Calculated properties

crystal  symmetry  case  method  remark  change in relaxed work of separation per Li atom (bulk-to-surface segregation energy, negative if embrittling) [eV]  relative change in relaxed work of separation with respect to the pure crystal [%]  energy per unit cross-sectional area to cleave into two relaxed surfaces [J m⁻²]
C  Fd-3m, no. 227  cleavage fracture along a (111) sheet of Li_i defects, 4.56 Li per nm² or 1 per 4 primitive cells of the plane, neutral cell, cut between atomic planes 1.54 Å apart  r²SCAN+rVV10 on r²SCAN geometries  not checked against measurements; may depend on the slab's thickness; less certain, as the guest may lift the face's reconstruction  -8.20  -70.8  2.47